| Compound | Space group | System | Functional | Result |
|---|---|---|---|---|
| monoclinic hafnium(IV) oxide | P21/c | Si atom occupying a Hf lattice site adjacent to a Sn atom occupying a Hf lattice site, C1 geometry, q = 0 | HSE06 at r2SCAN's lattice | mean distance from Si to 4 O neighbours (for the defect's Si) 1.663 Å |
| wurtzite ZnO | P63mc | Si on Zn's site, charge +2, C3v symmetry | PBEsol at r2SCAN's lattice | mean distance from Si to 4 O neighbours (for the defect's Si) 1.675 Å |
| bixbyite yttrium sesquioxide | - | Si atom occupying an Y lattice site adjacent to an Y-site vacancy, C1 geometry, q = -2 | RPBE at r2SCAN's lattice | mean distance from Si to 4 O neighbours (for the defect's Si) 1.690 Å |
| indium gallium zinc oxide | P2/m | Al atom occupying a Ga lattice site adjacent to a Si atom occupying a Ga lattice site, row-ordered Ga/Zn, charge state +1, C1 symmetry (close to Cs) | PBEsol at r2SCAN's lattice | mean distance from Si to 4 O neighbours (for the defect's Si) 1.672 Å; mean distance from Al to 4 O neighbours (for the defect's Al) 1.803 Å |